## Ti2La2SiO9 in C2/m, #12
an optimally tuned hybrid (PBE-based, with a spin-orbit correction) results
calculated excess of the least direct gap over the band gap, by the optimally tuned hybrid: 0.02 eV

## α-quartz SiO2 in P3221, interstitial Li
the study of a defect (r²SCAN, against HSE06's band edges, with one trapped carrier's self-interaction removed) results
defect's formation energy in mid-gap, under the growth that favours it: -0.39 eV
interstitial's formation energy in mid-gap, from its element: -1.81 eV

## FeSi-type GaPd
r2SCAN results
magnetic moment: 0.00 μB/atom

## BeCu2GeTe4 in I-4, #82
derived from HSE06, and from the study of doping limits (r²SCAN+rVV10, against HSE06's band edges) results
span between the two doping limits: 0.67 eV